DFT results

1. monoclinic CaGe4O9 in C2, -1% biaxial strain in the (010) plane: PBEsol energy relative to the unstrained cell 1.784 meV/atom, mean in-plane stress, positive in tension -2.147 GPa
2. trigonal RbLiGeF6 in P312, +3% biaxial strain in the (11-20) plane: SevenNet-l3i5 (machine-learned potential) energy relative to the unstrained cell 4.174 meV/atom, mean in-plane stress, positive in tension 1.339 GPa
3. Ba2LaNbO6 in C2/m, +1.5% shear strain between [010] and [100]: r²SCAN energy relative to the unstrained cell 0.322 meV/atom, shear stress 0.439 GPa
4. monoclinic BaGeAs2O8 in C2/m, +0.8% biaxial strain in the (001) plane: PET-OMAD-S+D3(BJ) (machine-learned potential) energy relative to the unstrained cell 0.974 meV/atom, mean in-plane stress, positive in tension 1.403 GPa
5. orthorhombic Ca2Ga2O5 in Ima2, +2% biaxial strain in the (001) plane, other dimensions held: PET-OMat-S (machine-learned potential) energy relative to the unstrained cell 9.043 meV/atom, mean in-plane stress, positive in tension 5.515 GPa
6. cubic cesium hexaiodoplatinate(IV) in Fm-3m, +0.75% biaxial strain in the (111) plane: PBEsol energy relative to the unstrained cell 0.298 meV/atom, mean in-plane stress, positive in tension 0.168 GPa
7. monoclinic In2Zr2Se3S3 in Pm, +2% biaxial strain in the (001) plane: r²SCAN (remark: doubtful) energy relative to the unstrained cell 4.561 meV/atom
8. CdHg4Se3STe in C2221, +1% biaxial strain in the (010) plane: r²SCAN energy relative to the unstrained cell 0.708 meV/atom, mean in-plane stress, positive in tension 0.381 GPa
9. trigonal Ir2CoPdSi2 in P3m1, -3% biaxial strain in the (0001) plane, other dimensions held: HSEsol (remark: doubtful) energy relative to the unstrained cell 48.28 meV/atom, mean in-plane stress, positive in tension -20.73 GPa
10. cubic PtLi7 in Fm-3m, +2% biaxial strain in the (001) plane: PBEsol energy relative to the unstrained cell 0.393 meV/atom, mean in-plane stress, positive in tension 0.247 GPa
11. monoclinic Hg3BiI3 in Pm, -4.5% uniaxial strain along [010]: r²SCAN energy relative to the unstrained cell 4.187 meV/atom, uniaxial stress, positive in tension -0.719 GPa
12. orthorhombic zirconium pentatelluride in Cmcm, +0.75% shear strain between [001] and [010]: MACE-MPA-0+D3(BJ) (machine-learned potential) energy relative to the unstrained cell 0.011 meV/atom, shear stress 0.015 GPa
13. tetragonal potassium pentachlorooxomolybdate(V) in I4mm, -3% uniaxial strain along [100], other dimensions held: SevenNet-l3i5+D3(BJ) (machine-learned potential) energy relative to the unstrained cell 2.314 meV/atom, uniaxial stress, positive in tension -1.023 GPa
14. Fe2B in I4/mcm, +2.4% biaxial strain in the (001) plane, other dimensions held: PBEsol energy relative to the unstrained cell 18.63 meV/atom, mean in-plane stress, positive in tension 13.60 GPa
15. orthorhombic elemental selenium in C222_1, +0.5% uniaxial strain along [100]: PET-OMat-S+D3(BJ) (machine-learned potential) (remark: doubtful: it relaxed to a cell whose proportions differ from the given one's by over 8%) energy relative to the unstrained cell 0.215 meV/atom, uniaxial stress, positive in tension 0.387 GPa
16. perovskite-type Mn4C in Pm-3m, +2.4% uniaxial strain along [001]: r²SCAN (remark: doubtful) energy relative to the unstrained cell 0.461 meV/atom, uniaxial stress, positive in tension 0.361 GPa